Computed values

| Compound | Space group | Functional | Result |
|---|---|---|---|
| LaIrSn2 | Cmcm | DFT-r2SCAN | DOS at the Fermi level (SOC included) 0.33 per eV per atom |
| ZnSc6S5 | C2/m | DFT-r2SCAN | G 61.6 GPa; E 152 GPa; transverse contraction ratio 0.23; crystallographic density Dx 3.79 g/cm^3; bulk modulus (K) 95.3 GPa; universal anisotropy 0.59 |
| La3CoSn7 | Amm2 | DFT-r2SCAN | number of electrons in occupied 5d states per La atom 2.3; occupied La 5d band center relative to the Fermi level -2.25 eV; number of electrons in occupied 4f states per La atom 0.2; occupied La 4f band center relative to the Fermi level -1.38 eV; number of electrons in occupied 3d states per Co atom 8.1; occupied Co 3d band center relative to the Fermi level -1.41 eV |
| Sr3LaBiCu2HgO10 | P1 | r²SCAN+U | DOS at the Fermi level 0.10 per eV per atom |